DFT results

crystal & symmetry & case & theory & VBM depth below vacuum [eV] \\
\hline
orthorhombic GaAlS3 & Cmc21 & two-dimensional crystal, layer count 2 & TASK & 7.0 \\
rhombohedral Sr2AuN(11-20) surface & R-3m & 3.8 Å thick layer & HISS & 3.3 \\